Formula, Symmetry, Functional, Remark, Formation energy [eV/atom]
TiNb₂Pt, P4₂/mmc, rSCAN, doubtful: it includes the strain energy of another functional's geometry, -0.5
Si₅C₃Ge₂, I4̄m2, PBEsol, -, 0.2
Sr₆As₃I₂Cl, C2/m, PBEsol+D3(BJ), doubtful: it includes the strain energy of another functional's geometry, -1.6
Ga₅AlPN₅, P3m1, r2SCAN, -, -0.6
Ta₂CSe₂, R3̄m, rVV10, -, -0.7
Hf₃VN₄, Pmm2, r²SCAN+rVV10, -, -1.8
ZrTeS₄, C2/m, r²SCAN+D3(BJ), -, -0.9
CdPbBr₆, R3̄, BEEF-vdW, -, -0.7
Mg₂Cd₂SSe₂Te, Amm2, WC, doubtful: it includes the strain energy of another functional's geometry, -0.8
KNa3O2, P-4m2, LDA, doubtful: it includes the strain energy of another functional's geometry, -1.3
LiSrCuCl₃F₃, P1, SevenNet-0 (machine-learned potential), not the ground state, -2.0
SnHfS₂Se₂, P3m1, vdW-DF-cx, doubtful: it includes the strain energy of another functional's geometry, -1.0
InAl₂NSb₂, Cm, HSE06, -, -0.2
antiperovskite Mg₃NAs, Pm3̄m, TM, -, -0.8
ZrVAl₂, P4/mmm, LDA, -, -0.3
MnGa₂S₂O₂, C2, PBEsol, not the ground state, -1.1